Computed values

When W substituting for Ta in TaNbCo3Cu in R3m (1 in 4) is calculated with LDA, the average DOS within approximately ±0.4 eV of the Fermi level is 1.358 states/eV per atom.
We ran PBEsol on ZnAgZr4 in #123 and found that its incompressibility is 110 GPa.
When a neutral Fe interstitial in RaFeTeO6 in P312 (27-atom cell, from the pure elements) is calculated with r2SCAN, the formation energy E_f is 0.9 eV.
When fluorine substituting for oxygen (site 1 of 3) in double perovskite TaAlCa2O6 (sublattice concentration 1/24) is calculated with PBEsol (remark: doubtful: the moment doesn't fit the electron count, so bands are partly filled on this k-mesh), the theoretical largest eigenvalue gap in the neighborhood of the Fermi level is 4.165 eV and the theoretical HOMO-LUMO energy gap ΔE_HL is 0.000 eV.
We ran MACE-MPA-0 (machine-learned potential) on iridium substituting for silicon in akimotoite (magnesium metasilicate) (sublattice concentration 1/14) and found that its substitution energy E_sub is 6.9 eV.
We ran DD-RSH-CAM on α-arsenic tritelluride and found that its theoretical largest eigenvalue gap in the neighborhood of the Fermi level is 0.658 eV and its theoretical HOMO-LUMO energy gap ΔE_HL is 0.658 eV. In experiments on it, the band gap is 1.0 eV (monoclinic, 0 K).
When a neutral Nb vacancy in AlNbO4 in F-43m (24-atom cell) is calculated with PBEsol, the total spin magnetic moment of the cell is 5 μ_B and the maximum local spin moment is 0.997 μ_B.
We ran r²SCAN+D4 on the (010) surface plane of CuAl2 in #11 (film thickness 9.7 Å) and found that its surface energy per unit area is 1.3 J m-2.
We ran LAK on NbMg4SbAs6 in #8 and found that its median optical transition energy is 3.386 eV.
When the (11-20) surface plane of Cu7Pd2 in #162 (film thickness 9.0 Å) is calculated with HSE06, the average DOS within approximately ±0.2 eV of the Fermi level is 0.233 states/eV per atom.
When CaYTeSe in R3m is calculated with MVS, the average DOS within approximately ±0.2 eV of the Fermi level is 0.390 states/eV per atom and the average band velocity magnitude at E_F is 5.836 10⁵ m/s.
When the (11-20) surface of IrCo2NiGa4 in R-3m (10.3 Å film) is calculated with HSE06 (remark: doubtful: the cells may be in different spin or electronic states, so their differences needn't come from the stated change), the magnetic moment is 0.4 μB per atom.